Sr3CoO6 (space group C2/m) (on the lattice of Ba3CoO6) was studied in r2SCAN, where its mean distance to the nearest neighbour equals 2.061 Å and its mean distance from the Sr site to its first shell of neighbours equals 2.804 Å.
Sn$_{2}$Ge$_{2}$Se$_{2}$STe (space group Pm, monoclinic) was studied in rev-vdW-DF2, where its hole mass (harmonic mean over directions) equals 0.315 m_e, its shear modulus (Hill average) equals 15.97 GPa, its Young's modulus (Hill average) equals 39.73 GPa, its highest zone-centre vibration of the computed cell equals 256.6 cm⁻¹, its energy of mixing from Sn2Ge2Se3Te and Sn2Ge2S3Te in the Pm structure equals -2.468 meV/atom and its Poisson's ratio (Hill average) equals 0.244.
Rb$_{2}$Sn$_{2}$PSb (space group P3m1, trigonal) was studied in LDA, where its formation energy equals -0.33 eV per atom.
Within MACE-MPA-0 (machine-learned potential), CoB (space group Pnma, orthorhombic) (ε$_{biax}$ = -1.6% in the (001) plane) is found to have an energy relative to the unstrained cell of 6.047 meV/atom and a mean in-plane stress, positive in tension of -7.907 GPa.
Li$_{4}$CaSb$_{2}$ (space group R$\bar{3}$m, rhombohedral) was studied in PET-OMat-S+D3(BJ) (machine-learned potential), where its lowest optical phonon at the zone centre (negative if imaginary) equals 69.83 cm⁻¹.
Within r2SCAN, CaScPt$_{2}$Ga$_{2}$ (space group P$\bar{3}$m1, trigonal) (constrained to the SrScPt$_{2}$Ga$_{2}$ lattice) is found to have a resistivity times mean free path, ρλ (along c) of 23.91 10⁻¹⁶ Ω m².
Within HSE06, Ca$_{3}$MgRh$_{4}$N$_{4}$ (space group I$\bar{4}$2m, tetragonal) is found to have a density of states within about 0.4 eV of the Fermi level of 0.326 states/eV per atom and an energy of mixing from CaRhN and MgRhN in the P42/mmc structure of 11.30 meV/atom.
Within SevenNet-l3i5 (machine-learned potential), CdPb$_{2}$Se$_{3}$ (space group P$\bar{3}$m1, trigonal) is found to have a formation energy of -0.54 eV per atom.